Simulation summary

r2SCAN meta-GGA gives an O atom (bonded to 1 In, 1 Ga and 1 Zn; 3.59 Å from the defect) at an O vacancy holding one H (charge -1; as H on metal; the missing O was bonded to 3 In; nearest metals In at 2.0 Å, In at 2.6 Å, In at 2.9 Å, Zn at 3.1 Å and In at 3.6 Å) in underdense amorphous InGaZnO₄ of density 4.75 g/cm³ (remark: such values missed their lab check; a learned potential made the glass; metals trap two of the electrons, and in HSE06 such forms are almost never as stable as charge +1; the sign means little, as η is near 1) a ¹⁷O C_Q of 5.59 MHz and a ηQ of 0.95.